formula  space group  theory  perceptual lightness L*  a* value  CIE b*  CIELAB chroma C*
intermetallic CaPt5Sn2  Immm, no. 71  r²SCAN  83  -2  5  5
Zr3IrZn2  P-3m1  r²SCAN  79  -3  10  10
strontium magnesium silicide Sr2Mg6Si3  P-62m, no. 189  r²SCAN  76  -4  -2  5
intermetallic Y5AgZn2  I4/mcm, no. 140  r²SCAN  82  1  12  12
zirconium aluminum oxide Zr9Al4O3  P63/mmc, no. 194  r²SCAN  77  0.00  1  1
intermetallic NbV2Au2  I4/mmm, no. 139  r²SCAN  81  0.00  -1  1
intermetallic Sc5Mg2Ni2Au  P4/mbm, no. 127  r²SCAN  76  2  -1  2
intermetallic VRh2  Pnma, no. 62  r²SCAN  84  0.00  -2  2
intermetallic TaWMoCr  F-43m, no. 216  r²SCAN  79  2  -3  3
scandium ruthenium gold carbide Sc2RuAuC  P4/mmm, no. 123  r²SCAN  74  2  4  5
intermetallic AgGa7Al3  P3m1, no. 156  r²SCAN  93  0.00  -1  1
strontium magnesium fluoride Sr4Mg6F19  I23, no. 197  r²SCAN  5  6  -4  7
intermetallic YMgNi2In4  Amm2, no. 38  r²SCAN  79  -1  0.00  1
Hf3CBi  Cmcm, no. 63  r²SCAN  73  3  6  7
intermetallic Pd6Cu5In  Cmmm, no. 65  r²SCAN  82  1  6  6
intermetallic PrCd2  P6/mmm, no. 191  r²SCAN  77  4  0.00  4
intermetallic LaSc2Cu2Ga2  R-3m, no. 166  r²SCAN  76  2  4  4
intermetallic Sr2Pt4CuAl3  P-4m2, no. 115  r²SCAN  81  -1  6  6
intermetallic SrAu2ZnAl  I-4m2, no. 119  r²SCAN  87  -4  1  4
chromium manganese tin nitride CrMn6SnN2  P4/mmm, no. 123  r²SCAN  76  -1  5  5
silver aluminum telluride Ag3AlTe4  I-42m, no. 121  r²SCAN+rVV10  32  18  -23  29
strontium gold arsenide Sr2AuAs  Amm2, no. 38  r²SCAN+rVV10  69  -6  -1  6
intermetallic NiIr2  P-3m1, no. 164  r²SCAN  88  1  2  2
titanium niobium aluminum carbide Ti3NbAl2C2  P3m1, no. 156  r²SCAN  72  3  -4  5
indium iridium oxide In8IrO8  Fm-3m, no. 225  r²SCAN  51  -1  -14  14
La2Zn2Sn3  Cmcm  r²SCAN  80  0.00  1  1
YScHf2P4  P2/m  r²SCAN  64  0.00  -7  7
La4GeTe3  I4/mmm, no. 139  r²SCAN+rVV10  61  0.00  5  5
yttrium palladium arsenide YPdAs  P-62m, no. 189  r²SCAN  72  2  0.00  2
HfCu2Ga2  P4/nmm  r²SCAN  74  1  2  3
wurtzite InBi  -  r²SCAN+rVV10  76  1  -5  5
gold tin antimonide Au5Sn2Sb2  C2/m, no. 12  r²SCAN+rVV10  83  0.00  1  1